{"compound": "orthorhombic Bi4Se3O4", "space_group": "No. 38", "method": "r²SCAN", "ΔE_f [eV per atom]": -0.9}
{"compound": "InSbO3", "system": "Hg substituting for In in a sheet, 1 in 6", "method": "r²SCAN", "theoretical maximum gap around the Fermi energy [eV]": 3.105, "theoretical energy separation between the highest filled and lowest empty states [eV]": 0.000}
{"compound": "tetragonal Sr-Ga-Al compound SrGa2Al6", "space_group": "No. 123", "system": "Si-for-Al substitution (site 2 of 3), 1 in 24", "method": "r²SCAN", "lattice parameter a [Å]": 4.140, "lattice parameter c [Å]": 9.781, "avg. dopant–NN distance (12 neighbors) [Å]": 2.872, "per-atom volume change ΔV/V_0 [%]": -0.372}
{"compound": "orthorhombic La-Pt-Ni-Pd compound LaPtNi3Pd", "space_group": "No. 74", "method": "r²SCAN", "crystallographic density D_x [g/cm³]": 10.82, "mean nearest-neighbour distance [Å]": 2.591, "lattice parameter a [Å]": 8.104, "b-axis length [Å]": 9.104, "lattice parameter c [Å]": 5.129, "mean Pd–neighbor distance (8 nearest neighbors) [Å]": 2.563}
{"compound": "tetragonal Co-Cu-Al compound Co2Cu2Al", "space_group": "No. 139", "method": "BEEF-vdW", "remark": "doubtful: it includes the strain energy of another functional's geometry", "ΔE_f [eV per atom]": 0.0}
{"compound": "trigonal BaRhSbO6", "space_group": "No. 149", "method": "optB88-vdW", "remark": "doubtful: it includes the strain energy of another functional's geometry", "ΔE_f [eV per atom]": -1.6}
{"compound": "tetragonal tungsten oxide WO3", "space_group": "No. 113", "system": "neutral Li at an interstitial site, 32-atom cell, W-rich", "method": "GGA-PBEsol", "formation energy [eV]": -2.5}
{"compound": "monoclinic niobium oxide Nb2O3", "space_group": "No. 15", "system": "(1 0 0) face, 8.2 Å film", "method": "r²SCAN", "E_surf [J/m^2]": 1.4}
{"compound": "tetragonal Ir-Pt compound Ir4Pt5", "space_group": "No. 139", "system": "neutral Pt vacancy defect (next to 4 Ir and 8 Pt), 27-atom cell, Ir-rich", "method": "GGA-PBEsol", "formation energy [eV]": 1.2}
{"compound": "tetragonal Nb-W-Co compound Nb2WCo9", "space_group": "No. 123", "system": "Ta-for-Nb substitution, 1 in 8", "method": "HSE", "ΔE_sub [eV]": -0.4}
{"compound": "tetragonal platinum aluminum oxide PtAlO4", "space_group": "No. 109", "system": "neutral Pt vacancy defect, 24-atom cell, from the pure elements", "method": "GGA-PBEsol", "formation energy [eV]": 7.9}
{"compound": "monoclinic Pd-Au-Ag compound Pd2Au2Ag3", "space_group": "No. 12", "method": "LDA", "DOS near E_F (about ±0.2 eV) [states/eV per atom]": 0.317}
{"compound": "InTaO3", "space_group": "C2/m", "system": "(100) surface, 9.5 Å film", "method": "LDA", "ionization potential (IP) [eV]": 5.6}
{"compound": "monoclinic Ga5AlN5As", "space_group": "No. 8", "system": "O-for-N substitution (site 3 of 5), 1 in 15", "method": "r2SCAN+D4", "DOS near E_F (about ±0.4 eV) [states/eV per atom]": 0.069}
{"compound": "tetragonal Ti-Nb-Al compound TiNb2Al2", "space_group": "No. 127", "system": "neutral Ti vacancy defect, 30-atom cell", "method": "GGA-PBEsol", "DOS near E_F (about ±0.4 eV) [states/eV per atom]": 0.827}
{"compound": "monoclinic lead hafnium zirconium oxide Pb2HfZr5O14", "space_group": "No. 6", "method": "r²SCAN", "hole effective mass (harmonic mean over directions) [m_e]": 2.260, "mixing energy relative to PbZr3O7 and PbHf3O7 in the P21/m structure [meV per atom]": 0.835}
{"compound": "HfSeTe", "space_group": "P-3m1", "system": "sheet, 2 layers", "method": "LDA", "theoretical band gap [eV]": 0.0}
{"compound": "tetragonal La-Sc-Ti-Ir compound LaScTiIr2", "space_group": "No. 119", "method": "vdW-DF", "DOS near E_F (about ±0.2 eV) [states/eV per atom]": 0.971}
{"compound": "orthorhombic Ni-Cu-Sn compound NiCuSn2", "space_group": "No. 51", "method": "HSE", "DOS near E_F (about ±0.4 eV) [states/eV per atom]": 0.363}
{"compound": "rhombohedral lutetium copper oxide LuCuO2", "space_group": "No. 166", "system": "(11-20) face, 3.4 Å film", "method": "MACE-MPA-0 (machine-learned potential)", "E_surf [J/m^2]": 0.9}
{"compound": "hexagonal Y-Ni-Sn compound Y3NiSn5", "space_group": "No. 189", "method": "LDA", "DOS near E_F (about ±0.2 eV) [states/eV per atom]": 0.608}
{"compound": "Sr-La-Ag compound Sr2LaAg6", "system": "(10-10) slab, about 14 Å thick ({11-20} on the underlying hexagonal axes), with Cd for the outermost Ag", "method": "HSE", "DOS near E_F (about ±0.2 eV) [states/eV per atom]": 0.554}
{"compound": "orthorhombic rubidium palladium fluoride RbPd2F5", "space_group": "No. 74", "system": "neutral Rb vacancy defect, 32-atom cell", "method": "r²SCAN", "DOS near E_F (about ±0.4 eV) [states/eV per atom]": 0.500}
{"compound": "MoVS3Se", "space_group": "Cm", "system": "sheet, 1 layer", "method": "rVV10", "energy of cleavage [J/m^2]": 0.5}